{"compound": "Sb3 cluster on Ir(111)", "system": "lowest heaped or upright form", "method": "r2SCAN+rVV10", "shortest Sb-Sb distance within the cluster [Å]": 2.76, "shortest distance to a surface Ir atom [Å]": 2.60, "net Bader charge on the cluster [e]": 0.92, "net Hirshfeld spin moment on the cluster [μB]": 0.0, "adhesion energy against the free cluster frozen in this shape (positive if bound) [eV]": 6.40}
{"compound": "2-atom Sb nanocluster on a single-layer 1T-SnS2 nanosheet", "system": "lowest heaped or upright form", "method": "r2SCAN+rVV10", "shortest Sb-Sb distance within the cluster [Å]": 2.48, "shortest distance to a surface S atom [Å]": 3.72, "net Bader charge on the cluster [e]": 0.05, "net Hirshfeld spin moment on the cluster [μB]": 0.0, "adhesion energy against the free cluster frozen in this shape (positive if bound) [eV]": 0.23}
{"compound": "4-atom Sb cluster on the hydroxylated α-Al2O3(0001) surface (bridging OH density 15.3 nm⁻²)", "system": "lowest heaped or upright form", "method": "r2SCAN+rVV10", "shortest Sb-Sb distance within the cluster [Å]": 2.82, "shortest distance to a surface H atom [Å]": 2.82, "net Bader charge on the cluster [e]": 0.06, "net Hirshfeld spin moment on the cluster [μB]": 0.0, "adhesion energy against the free cluster frozen in this shape (positive if bound) [eV]": 0.67}
{"compound": "Sb_6 on TiN(111):F, with F in all sites of the next N layer", "system": "lowest heaped or upright form", "method": "r2SCAN+rVV10", "remark": "an idealized termination", "shortest Sb-Sb distance within the cluster [Å]": 2.86, "shortest distance to a surface F atom [Å]": 3.46, "net Bader charge on the cluster [e]": 0.10, "net Hirshfeld spin moment on the cluster [μB]": 0.0, "adhesion energy against the free cluster frozen in this shape (positive if bound) [eV]": 0.68}